DFT results

Task: estimate the r²SCAN result for GePtS [P2₁3].
Answer: energy above hull 18 meV/atom, cohesive energy 4.83 eV/atom, density 9.69 g/cm³ and formation energy with spin-orbit coupling -0.648 eV/atom

Q: What does r²SCAN give for AuNb [P4/mmm]?
A: The electrons per atom (filled shells, Nb 4d) is 4.3, the band centre from the Fermi level (filled shells, Nb 4d) is -2.27 eV, the electrons per atom (filled shells, Au 5d) is 9.5 and the band centre from the Fermi level (filled shells, Au 5d) is -5.40 eV.

Q: What does r²SCAN give for HfIn₂Ti₅ [I4/mmm]?
A: The magnetic moment is 0.00 μB per atom.

Q: What does r²SCAN give for Gd2O2(SeO4) [I-42m]?
A: The electron density of states mass is 0.73 m_e, the effective density of conduction states at 300 K is 1.6e+19 per cm³, the distance to the next conduction band of its spin is 0.47 eV, the hole mass is 2.4 m_e, the hole density of states mass is 9.7 m_e and the effective density of valence states at 300 K is 7.5e+20 per cm³.

Q: What does r²SCAN+U give for Mg₂NiO₈Ta₂ [C2/c]?
A: The other spins edge below the valence band top is 0.38 eV and the other spins edge above the conduction band bottom is 0.61 eV.

Q: What does r²SCAN+U give for Rb2KU2O7 [Cmcm]?
A: The volume is 17.7 Å³ per atom.

Q: What does r²SCAN give for B₂CaGa₂O₇ [R32]?
A: The hole mass (in the ab plane) is 41 m_e and the hole mass (along c) is 12 m_e.

Task: estimate the r²SCAN result for S₄Sc₅Sn [I4/m].
Answer: states at the Fermi level 0.44 per eV per atom

Q: What does r²SCAN+rVV10 give for Cs2AgCl2F2 [Cmce]?
A: The hole mass (along c) is 3.6 m_e and the hole mass (along b) is 4.0 m_e.

Q: What does r²SCAN give for xanthoconite (silver orthothioarsenite)?
A: The mean Bader charge (Ag) is 0.42 e, the mean Bader charge (As) is 0.81 e and the mean Bader charge (S) is -0.69 e.

Q: What does r²SCAN give for Ga₂NiSc₅ [Pbam]?
A: The formation energy is -0.49 eV per atom.

Task: estimate the r²SCAN result for Au₂CuSr₈ [C2/m].
Answer: resistivity times mean free path along worst axis 43.3 ×10⁻¹⁶ Ω m²

Task: estimate the r²SCAN result for La₅N₆Ta [C2/m].
Answer: electrons per atom (filled shells, N 2p) 4.0 and band centre from the Fermi level (filled shells, N 2p) -3.15 eV

Task: estimate the r²SCAN+rVV10 result for C₁₁H₁₅N₅O₃ [P1̄].
Answer: electron density of states mass 8.2 m_e, effective density of conduction states at 300 K 5.9e+20 per cm³, distance to the next conduction band 0.05 eV, hole mass 37 m_e, hole density of states mass 14 m_e and effective density of valence states at 300 K 1.4e+21 per cm³

Q: What does r²SCAN+rVV10 shifted to the HSE06 gap give for Ag₃RbS₄Zr [P4̄3m]?
A: The direct absorption at 589 nm is 0.00 per μm and the efficiency of an ideal solar cell 0.5 μm thick by direct absorption is 2.2 %.

Q: What does r²SCAN give for CuGe₄La₂Pt [Amm2]?
A: The states at Fermi level with spin-orbit coupling is 0.32 per eV per atom.

Q: What does r²SCAN give for O₄SbSc [I4₁md]?
A: The shear modulus is 95.2 GPa, the Young's modulus is 245 GPa, the Poisson ratio is 0.29, the density is 5.39 g/cm³, the hydrostatic bulk modulus is 190 GPa and the universal anisotropy index is 2.1.

Q: What does r²SCAN+rVV10 shifted to the HSE06 gap give for C₁₂H₁₂N₂ [P1̄]?
A: The onset of direct absorption at 1 per μm is 4.07 eV, the calculated onset above band gap is 0.12 eV, the onset of direct absorption at 10 per μm is 4.12 eV, the direct absorption at 589 nm is 0.00 per μm and the efficiency of an ideal solar cell 0.5 μm thick by direct absorption is 0.0 %.

Q: What does r²SCAN+U give for VO(H2PO4)2 [P4/ncc]?
A: The electrons per atom (filled shells, V 3d) is 3.0, the band centre from the valence band top (filled shells, V 3d) is -3.03 eV, the electrons per atom (filled shells, H 1s) is 0.3, the band centre from the valence band top (filled shells, H 1s) is -9.11 eV, the electrons per atom (filled shells, P 3p) is 1.1 and the band centre from the valence band top (filled shells, P 3p) is -7.06 eV.

Task: estimate the r²SCAN+rVV10 result for Cd₂Cl₇InRb₂ [I4/mmm].
Answer: volume 29.1 Å³ per atom

Task: estimate the r²SCAN result for IrLaNiY [Amm2].
Answer: interband ε2 (3 eV) 14 and interband ε2 (5 eV) 6.8

Task: estimate the r²SCAN result for Ca₂InZn₃ [Fmmm].
Answer: plasma frequency 4.82 eV, rms Fermi velocity 6.41 ×10⁵ m/s, resistivity times mean free path 15.1 ×10⁻¹⁶ Ω m², lowest plasma frequency 4.34 eV, highest plasma frequency 5.49 eV and resistivity times mean free path along best axis 12.6 ×10⁻¹⁶ Ω m²

Q: What does r²SCAN give for Ga₉Pd₂Yb₃ [Immm]?
A: The mean Bader basin volume (Yb) is 16.0 Å³, the mean Bader basin volume (Pd) is 19.8 Å³ and the mean Bader basin volume (Ga) is 18.1 Å³.

Q: What does r²SCAN+U+rVV10 give for Cl₆Na₂TiTl [P1]?
A: The electron density of states mass is 7.0 m_e, the effective density of conduction states at 300 K is 4.6e+20 per cm³, the distance to the next conduction band of its spin is 0.01 eV, the distance to the conduction bottom of the other spin is 0.63 eV, the hole mass is 3.4 m_e and the hole density of states mass is 2.3 m_e.